Calculations on an O atom (bonded to 3 In; 3.82 Å from the defect) at an O vacancy (charge +2; the missing O was bonded to 3 In and 1 Ga; nearest metals In at 2.4 Å, In at 2.4 Å, Ga at 2.5 Å, In at 2.6 Å and Ga at 3.1 Å) in amorphous indium-gallium oxide (1:1 In:Ga) with LAK on r2SCAN geometries (remark: such values missed their lab check; a learned potential made the glass; includes a lasting rearrangement of the glass) yield a quadrupole coupling C_Q of ¹⁷O of 2.88 MHz.
Calculations on a Ga atom (with a share of the trapped electrons; neighbours O at 1.86, 1.89 and 1.94 Å; nearest metal Ga at 2.48 Å; 1.39 Å from the defect) at an O vacancy with one H 2.1 Å away (charge -1; as H on metal; the missing O was bonded to 2 Ga and 1 Zn; the metals nearest to the vacant site are Ga at 1.4 Å, Ga at 1.4 Å, Zn at 2.1 Å, In at 3.1 Å and Zn at 3.1 Å) in a-InGaZnO (In:Ga:Zn = 1:1:2) with LAK on r2SCAN geometries (remark: such values missed their lab check; a learned potential made the glass; metals trap two of the electrons, and in HSE06 such forms are almost never as stable as charge +1) yield a quadrupole coupling C_Q of ⁷¹Ga of -21.5 MHz and a field-gradient asymmetry η of 0.28.
Calculations on the reaction O-SnMe(NMe2)2* + H2O → O-SnMe(NMe2)(OH)* + HNMe2 (co-reactant's ligand exchange; following O-H* + SnMe(NMe2)3 → O-SnMe(NMe2)2* + HNMe2; the grafted Sn is bonded to one O and one OH of the surface) on hydroxylated wurtzite ZnO(0001), with 5.6 bridging OH per nm² (1.08 nm² cell) with transition-state theory on HSE06-D3(BJ)//r2SCAN+rVV10 (remark: r2SCAN+rVV10 missed its lab check on barriers; a barrierless path may exist; a higher saddle may lie on the way; the polar slab has an unscreened field; the reference surface relaxed to a lower form; the surface rearranged as it relaxed) yield a log10 of the rate of crossing the barrier in s⁻¹ (from the gas at 1 Torr, per free site, 400 °C) of 5.0, a log10 of the rate constant of crossing the barrier in s⁻¹ (from an intermediate, 100 °C) of -2.6, a log10 of the rate constant of crossing the barrier in s⁻¹ (from an intermediate, 200 °C) of 0.9, a log10 of the rate constant of crossing the barrier in s⁻¹ (from an intermediate, 300 °C) of 3.1 and a log10 of the rate constant of crossing the barrier in s⁻¹ (from an intermediate, 400 °C) of 4.7.
Calculations on a recoiling O atom in HfO2 (monoclinic baddeleyite structure, axes a < b < c, β = 99°, bonded to 4 Hf, 192-atom cell at 0 K, kicked about 3° off the line of one of its bonds, away from that neighbour, 43° from pointing at a bonded neighbour, 129° from the c axis, on a line that passes 0.9 Å from the O atom 3.7 Å ahead, one trajectory after a recoil of 35.7 eV) with RPBE on r2SCAN geometries (remark: not checked against measurements) yield an energy stored in the relaxed damage of 5.24 eV.